First-principles data

Ti impurity at the coincidence interface of (111)-oriented Cu and (110)-oriented W, interfacial solute density of one atom per 1.11 nm², 10:8 surface cells in coincidence at 5.3°, tungsten layer strained by -0.3% and -2.3%; r²SCAN (remark: this method missed its lab check; an idealized interface, with no sites tried inside the W; the conductor would break within itself first); Rice-Wang change in the work of separation per solute atom (negative if embrittling) (solute on the W fracture surface) 0.24 eV; change in the work of separation per area (solute on the W fracture surface) 0.03 J/m²
Cu replacing Si at the coincidence heterointerface of the tetragonal polymorph of MoSi₂, (110) face, and the Ta-terminated (0001) face of WC-prototype TaN, areal solute density 1/0.71 nm⁻², commensurate 4:9 surface cells, θ = 0.1°, ε(TaN) = 2.8%, 2.5%; r²SCAN (remark: this method missed its lab check; an idealized interface, with no sites tried inside the TaN; the host has moments that may be an artifact; the conductor would break within itself first); Rice-Wang change in the work of separation per solute atom (negative if embrittling) (solute on the MoSi2 fracture surface) 0.12 eV; change in the work of separation per area (solute on the MoSi2 fracture surface) 0.03 J/m²
Si substituting for Cu at the coincidence interface of Al-terminated θ-CuAl2(001) with Ta-terminated WC-type TaN(0001), one solute atom per 1.08 nm², matched at 3:15 surface cells, rotated by 15°, TaN strained by 0.1% and -3.7%; r²SCAN (remark: this method missed its lab check; an idealized interface, with no sites tried inside the TaN; the fracture surfaces are metastable; a lower, rearranged form isn't counted; may depend strongly on the coverage; the host has moments that may be an artifact; the conductor would break within itself first); Rice-Wang change in the work of separation per solute atom (negative if embrittling) (solute on the CuAl2 fracture surface) -0.37 eV; change in the work of separation per area (solute on the CuAl2 fracture surface) -0.05 J/m²
C at the W(001)/TiN(001) coincidence interface, areal solute density 1/0.80 nm⁻², commensurate 8:9 surface cells, θ = 45°, ε(TiN) = -0.2%, -0.2%; r²SCAN (remark: this method missed its lab check; an idealized interface, with no sites tried inside the TiN); Rice-Wang change in the work of separation per solute atom (negative if embrittling) (solute on the TiN fracture surface) 2.79 eV; change in the work of separation per area (solute on the TiN fracture surface) 0.56 J/m²
In_Al substitutional defect at the Σ5 (310)[001] symmetric tilt GB in CuAl₂ (θ), 0.91 nm² per solute atom; GGA-PBEsol (remark: not checked against measurements); Rice-Wang change in the work of separation per solute atom (negative if embrittling) (solute left where the cleavage finds it) -0.29 eV
Be at the Mo(001)/TiN(001) coincidence interface, areal solute density 1/0.79 nm⁻², commensurate 8:9 surface cells, θ = 45°, ε(TiN) = -0.7%, -0.7%; GGA-PBEsol (remark: the same calculation in r2SCAN missed its lab check; an idealized interface, with no sites tried inside the TiN); Rice-Wang change in the work of separation per solute atom (negative if embrittling) (solute on the TiN fracture surface) 3.29 eV
Ge at the Cu(111)/β-Si₃N₄(0001) coincidence interface, areal solute density 1/0.50 nm⁻², commensurate 9:1 surface cells, θ = 0°, ε(Si₃N₄) = -0.3%, -0.3%; GGA-PBEsol (remark: the same calculation in r2SCAN missed its lab check; an idealized interface, with no sites tried inside the Si3N4; the fracture surfaces are metastable; the conductor would break within itself first; holds only for this coverage, as the guest rebuilds the face; includes a transfer of charge that parted faces wouldn't have); Rice-Wang change in the work of separation per solute atom (negative if embrittling) (solute on the Si3N4 fracture surface) -0.28 eV
Zr solute at the Σ5(310)[001] STGB in fcc Rh, 0.91 nm² per solute atom; r²SCAN (remark: only its sign was checked against measurements); Rice-Wang change in the work of separation per solute atom (negative if embrittling) (solute left where the cleavage finds it) 0.50 eV; change in the work of separation per area (solute left where the cleavage finds it) 0.09 J/m²
Ga-doped (11-21)[1-100] symmetric tilt GB in hcp Ru, 0.84 nm² per solute atom; r²SCAN (remark: only its sign was checked against measurements; the host has moments that may be an artifact); Rice-Wang change in the work of separation per solute atom (negative if embrittling) (solute at its most stable site on either fracture surface) -1.38 eV; change in the work of separation per area (solute at its most stable site on either fracture surface) -0.26 J/m²
Be at the Σ5 (310)[001] symmetric tilt grain boundary in bcc Mo, one solute atom per 0.78 nm²; GGA-PBEsol (remark: only its sign in r2SCAN was checked against measurements); Rice-Wang change in the work of separation per solute atom (negative if embrittling) (solute left where the cleavage finds it) 0.03 eV
Re impurity at the coincidence interface of (110)-oriented Mo and (0001)-oriented Ti, interfacial solute density of one atom per 1.05 nm², 15:14 surface cells in coincidence at 0.4°, titanium layer strained by 1.4% and -0.6%; GGA-PBEsol (remark: the same calculation in r2SCAN missed its lab check; an idealized interface, with no sites tried inside the Ti; the partner has distorted; a lower, rearranged form isn't counted; may depend strongly on the coverage); Rice-Wang change in the work of separation per solute atom (negative if embrittling) (solute on the Ti fracture surface) 2.03 eV
As-substituted Si site at the metastable C54 TiSi₂(001)–N-terminal wurtzite AlN(000-1) coincidence-lattice interface, interfacial area of 0.79 nm² per solute, 4:9 surface-cell matching, rotated 0.1°, strains of 2.5% and 1.9% applied to AlN, a the shortest and c the longest lattice axis; r²SCAN (remark: this method missed its lab check; an idealized interface, with no sites tried inside the AlN; the clean interface may be only metastable; a lower, rearranged form isn't counted; may depend strongly on the coverage; the conductor would break within itself first; the fracture surfaces are metastable); Rice-Wang change in the work of separation per solute atom (negative if embrittling) (solute on the TiSi2 fracture surface) -0.69 eV; change in the work of separation per area (solute on the TiSi2 fracture surface) -0.14 J/m²
Ta at the Σ13 symmetric tilt grain boundary of fcc Cu with boundary plane (431) and tilt axis [-111], 0.98 nm² per solute atom; r²SCAN (remark: only its sign was checked against measurements); Rice-Wang change in the work of separation per solute atom (negative if embrittling) (solute left where the cleavage finds it) 1.14 eV; change in the work of separation per area (solute left where the cleavage finds it) 0.19 J/m²
interstitial N at the coincidence interface of Si-terminated CoSi2(111) with two sheets of graphene, one solute per 1.10 nm² of interface, 3:7 surface-cell match, rotation angle 10.9°, graphene under 0.1% and 0.1% in-plane strain; RPBE+D4 (remark: the same calculation in r2SCAN missed its lab check; an idealized interface, with no sites tried inside the graphene); Rice-Wang change in the work of separation per solute atom (negative if embrittling) (solute on the graphene fracture surface) 5.01 eV
Sn substituting for Si at the (011) twin boundary in MnP-type NiSi, one solute atom per 0.66 nm²; GGA-PBEsol (remark: not checked against measurements); Rice-Wang change in the work of separation per solute atom (negative if embrittling) (solute at its most stable site on either fracture surface) -1.50 eV
Pd at the coincidence interface of Ru(0001) with bcc Ta(110), one solute atom per 0.76 nm², matched at 6:5 surface cells, rotated by 19.5°, Ta strained by 0.2% and -1.8%; RPBE (remark: the same calculation in r2SCAN missed its lab check; an idealized interface, with no sites tried inside the Ta; the conductor would break within itself first); Rice-Wang change in the work of separation per solute atom (negative if embrittling) (solute on the Ru fracture surface) -0.42 eV
In at the coincidence interface of Rh(111) with O-terminated α-quartz SiO2(0001), one solute atom per 0.81 nm², matched at 13:4 surface cells, rotated by 13.9°, SiO2 strained by -1.5% and -1.5%; RPBE (remark: the same calculation in r2SCAN missed its lab check; an idealized interface, with no sites tried inside the SiO2; the fracture surfaces are metastable; the bare oxygen-rich face may have a lower form); Rice-Wang change in the work of separation per solute atom (negative if embrittling) (solute on the Rh fracture surface) -0.93 eV
Br at the coincidence interface of Cu(111) with N-terminated TiN(111), one solute atom per 0.66 nm², matched at 4:3 surface cells, rotated by 30°, TiN strained by -2.4% and -2.4%; RPBE (remark: the same calculation in r2SCAN missed its lab check; an idealized interface, with no sites tried inside the TiN); Rice-Wang change in the work of separation per solute atom (negative if embrittling) (solute on the TiN fracture surface) -3.30 eV
interstitial H at the Σ5 (310)[001] symmetric tilt grain boundary in fluorite NiSi₂, 0.92 nm² per solute atom; r²SCAN (remark: not checked against measurements; the fracture surfaces are metastable; the cut leaves faces that lie above the crystal's plain ones); Rice-Wang change in the work of separation per solute atom (negative if embrittling) (solute left where the cleavage finds it) -0.85 eV; change in the work of separation per area (solute left where the cleavage finds it) -0.15 J/m²; free-surface segregation energy from an interstitial site in bulk NiSi2 (negative if bound) (solute left where the cleavage finds it) -2.11 eV
W on the Sc site at the coincidence interface between Al₃Sc(111) and O-terminated α-quartz SiO₂(0001), areal solute density 1/0.87 nm⁻², commensurate 3:4 surface cells, θ = 30°, ε(SiO₂) = 1.7%, 1.7%; r²SCAN (remark: this method missed its lab check; an idealized interface, with no sites tried inside the SiO2; the partner has distorted; a lower structure may exist; the conductor would break within itself first; the fracture surfaces are metastable; the bare oxygen-rich face may have a lower form); Rice-Wang change in the work of separation per solute atom (negative if embrittling) (solute on the Al3Sc fracture surface) 0.10 eV; change in the work of separation per area (solute on the Al3Sc fracture surface) 0.02 J/m²
interstitial F at the coincidence interface of IrAl(110) with Ta-terminated WC-type TaN(0001), one solute atom per 1.14 nm², matched at 9:16 surface cells, rotated by 5.9°, TaN strained by -0.4% and -4.2%; r²SCAN (remark: this method missed its lab check; an idealized interface, with no sites tried inside the TaN; the host has moments that may be an artifact; the conductor would break within itself first); Rice-Wang change in the work of separation per solute atom (negative if embrittling) (solute on the TaN fracture surface) -3.97 eV; change in the work of separation per area (solute on the TaN fracture surface) -0.56 J/m²
Ti-doped Σ11 (332)[1-10] symmetric tilt grain boundary in fcc Al, 1.12 nm² per solute atom; r²SCAN (remark: only its sign was checked against measurements; may depend on the cell's size); Rice-Wang change in the work of separation per solute atom (negative if embrittling) (solute at its most stable site on either fracture surface) 0.13 eV; change in the work of separation per area (solute at its most stable site on either fracture surface) 0.02 J/m²
Cu at the coincidence interface of Rh(111) with TiN(001), one solute atom per 1.00 nm², matched at 16:11 surface cells, rotated by 4.3°, TiN strained by 2.4% and -0.8%; r²SCAN (remark: this method missed its lab check; an idealized interface, with no sites tried inside the TiN; the host has moments that may be an artifact; may not be fully relaxed); Rice-Wang change in the work of separation per solute atom (negative if embrittling) (solute on the TiN fracture surface) 2.16 eV; change in the work of separation per area (solute on the TiN fracture surface) 0.35 J/m²
Co on the Al site at the coincidence interface between NiAl(110) and O-terminated α-quartz SiO₂(0001), areal solute density 1/1.74 nm⁻², commensurate 15:8 surface cells, θ = 30°, ε(SiO₂) = 2.9%, 0.8%; r²SCAN (remark: this method missed its lab check; an idealized interface, with no sites tried inside the SiO2; the partner has distorted; the conductor would break within itself first; the fracture surfaces are metastable; the bare oxygen-rich face may have a lower form); Rice-Wang change in the work of separation per solute atom (negative if embrittling) (solute on the NiAl fracture surface) -0.39 eV; change in the work of separation per area (solute on the NiAl fracture surface) -0.04 J/m²
Nb solute at the Σ3 (112)[1-10] STGB in fcc Ir, 0.72 nm² per solute atom; RPBE (remark: only its sign in r2SCAN was checked against measurements); Rice-Wang change in the work of separation per solute atom (negative if embrittling) (solute at its most stable site on either fracture surface) -0.35 eV
Si at the Σ17 (530)[001] symmetric tilt grain boundary in bcc W, one solute atom per 0.88 nm²; r²SCAN (remark: only its sign was checked against measurements); Rice-Wang change in the work of separation per solute atom (negative if embrittling) (solute at its most stable site on either fracture surface) -1.67 eV; change in the work of separation per area (solute at its most stable site on either fracture surface) -0.30 J/m²
Mn replacing Ni at the coincidence interface joining the Si-terminated (111) face of NiSi₂ to the Ti-terminated (111) face of TiN, areal solute density 1/0.88 nm⁻², commensurate 7:12 surface cells, θ = 10.9°, ε(TiN) = -2.8%, -2.8%; RPBE (remark: the same calculation in r2SCAN missed its lab check; an idealized interface, with no sites tried inside the TiN; the conductor would break within itself first); Rice-Wang change in the work of separation per solute atom (negative if embrittling) (solute on the NiSi2 fracture surface) 0.08 eV
Ti substituting for Mo at the coincidence interface of tetragonal MoSi2(110) with Ti-terminated TiN(111), one solute atom per 0.71 nm², matched at 4:9 surface cells, rotated by 0.1°, TiN strained by 0.9% and 0.6%; GGA-PBEsol (remark: the same calculation in r2SCAN missed its lab check; an idealized interface, with no sites tried inside the TiN; the conductor would break within itself first); Rice-Wang change in the work of separation per solute atom (negative if embrittling) (solute on the MoSi2 fracture surface) -0.66 eV
Si substituting for Ir at the Σ3 (111)[1-10] symmetric tilt grain boundary in IrAl with the CsCl structure, 0.62 nm² per solute atom; r²SCAN (remark: not checked against measurements; the fracture surfaces are metastable; the host has moments that may be an artifact); Rice-Wang change in the work of separation per solute atom (negative if embrittling) (solute left where the cleavage finds it) -1.48 eV; change in the work of separation per area (solute left where the cleavage finds it) -0.38 J/m²
substitutional W on the Ni sublattice at the Σ9 (221)/[1-10] STGB in CsCl-type NiAl, 0.74 nm² per solute atom; RPBE (remark: not checked against measurements; the cut leaves faces that lie above the crystal's plain ones); Rice-Wang change in the work of separation per solute atom (negative if embrittling) (solute at its most stable site on either fracture surface) 0.19 eV
Mn substituting for Mo at the (114)[1-10] symmetric tilt grain boundary in C11b MoSi2, one solute atom per 0.81 nm²; GGA-PBEsol (remark: not checked against measurements; the fracture surfaces are metastable); Rice-Wang change in the work of separation per solute atom (negative if embrittling) (solute at its most stable site on either fracture surface) -0.65 eV
Ta occupying a Sc site at the coincidence-site-lattice Σ3 (112)[1-10] symmetric tilt boundary in L1_2 Al₃Sc, 1.64 nm² per solute atom; r²SCAN (remark: not checked against measurements; the host has moments that may be an artifact; the cut leaves faces that lie above the crystal's plain ones); Rice-Wang change in the work of separation per solute atom (negative if embrittling) (solute left where the cleavage finds it) 1.11 eV; change in the work of separation per area (solute left where the cleavage finds it) 0.11 J/m²; free-surface segregation energy from a substitutional site in bulk Al3Sc (negative if bound) (solute left where the cleavage finds it) 0.42 eV